DFT results

## SiO2 (amorphous, 4.1 surface OH per nm²), C atom (in a molecule with no bond to the surface; bonded to 3 H and C; 0.7 Å below the adsorbate-free surface's top heavy atom; one of 2 alike) of intact adsorbed (3-aminopropyl)triethoxysilane, θ = 0.69 nm⁻²
r2SCAN ΔSCF on r2SCAN+rVV10 geometries results
remark: not checked against measurements; one small patch, and a learned potential made the glass; the surface is metastable, as it has a lower form
core-level C 1s binding-energy shift (relative to C bonded to 3 H and C in gaseous APTES): -0.14 eV
initial-state part of the C 1s shift (relative to C bonded to 3 H and C in gaseous APTES): 0.71 eV